r²SCAN+rVV10 gives orthorhombic ReAsSe (space group #31) a magnetic moment of 0.00 μB/atom. r2SCAN gives tetragonal TbMoN3 (space group #80) (remark: 4f moments left out) a magnetic moment of 0.00 μB/atom. r2SCAN gives tetragonal La3Ti2Ge4N11 (space group #106) a magnetic moment of 0.00 μB/atom. r2SCAN gives cubic Li6Zn13O16 (space group #218) a magnetic moment of 0.00 μB/atom. r²SCAN+U gives orthorhombic Sr6PbFe4O10Br4Cl2 (space group #25) a magnetic moment of 0.00 μB/atom. r2SCAN predicts that Mg4Ti7VO16 (space group R-3m) has a magnetic moment of 0.00 μB/atom. r2SCAN gives monoclinic SrPbTiSnS6 (space group #11) a magnetic moment of 0.00 μB/atom. r2SCAN gives tetragonal Ca7ZrIrZn (space group #129) a magnetic moment of 0.00 μB/atom.